Simulation summary

PBEsol on HSE06 geometries predicts that Mg on In's site in bixbyite In2O3 (Ia-3) (charge 0, spin 1/2, on the In site with 6 O at a mean 2.19 Å, about C2 symmetry, nucleus: In with 6 O at 2.17 to 2.23 Å, 2.23 Å from the atom with the most spin, mean of 2 alike) (remark: a lower, rearranged state exists; the isotropic part lacks core polarization) has a ¹¹⁵In isotropic hyperfine constant of -60.1 MHz and an anisotropic ¹¹⁵In hyperfine interaction constant b (A∥ = a + 2b) of -1.28 MHz.

PBEsol on HSE06 geometries predicts that Cr incorporated on the Ga sublattice (CrGa) in IGZO (InGaZnO<sub>4</sub>) (P2/m) (Ga and Zn ordered in rows, charge +1, spin 1, about Cs symmetry, nucleus: In with 6 O at 2.14 to 2.23 Å, 3.61 Å from the atom with the most spin, mean of 2 alike) (remark: the isotropic part lacks core polarization) has a ¹¹⁵In isotropic hyperfine constant of 38.8 MHz and an anisotropic ¹¹⁵In hyperfine interaction constant b (A∥ = a + 2b) of 1.60 MHz.